DFT results

DFT-PBEsol gives the band of the rock of CH3 bonded to Si (the 3rd highest in wavenumber of 3 such; one mode per cell) at the reacting site after the step SiMe3(NMe2) → SiMe3* + NMe2* on clean α-Al₂O₃(0001) surface (1.4 nm² per periodic cell) (remark: not checked against measurements; other bonds also changed, which the equation doesn't show; the product may have lower forms; rough, from few k-points) an infrared intensity (per cell, summed over both in-plane directions) of 7.5 km/mol.